Simulation summary

crystal, space group, case, method, result
In2Ga3As3Sb2, "Cm, No. 8", "neutral antimony-on-indium antisite defect (next to 1 As and 3 Sb), 30-atom cell, from the pure elements", MACE-MPA-0 (machine-learned potential), formation energy 0.84 eV
Li4RhH4 (001) surface, "I4/m, No. 87", 8.0 Å film, revPBE, density of states within about 0.2 eV of the Fermi level 0.172 states/eV per atom
Be2Cd2HgTe5, "R3m, No. 160", -, PET-OMAD-S (machine-learned potential), bulk modulus 45 GPa
La2O3, "P6/mmm, No. 191", "neutral vacancy on the lanthanum sublattice, 30-atom cell", PBE, mean outward shift of the defect site's first shell of neighbours 0.196 Å; largest shift of a host atom 0.352 Å